Calculated properties

## a free-standing (100) film of 8 cation layers cut from monoclinic (P21/c) Hf0.5Zr0.5O2, Hf and Zr in alternate planes, bare
r2SCAN+rVV10 results
remark: not checked against measurements; the k-mesh can miss a band edge
bulk-referenced electron affinity (average of the two surfaces): 3.55 eV

## unsupported 6-cation-layer HfO2 (100) slab cleaved from the monoclinic P21/c phase, with 1 HCl taken up on each face per 27 Å² cell
one-shot HSE06 on r2SCAN+rVV10 orbitals and geometries results
remark: not checked against measurements; sensitive to the arrangement of H; the k-mesh can miss a band edge
bulk-referenced electron affinity (average of the two surfaces): 3.70 eV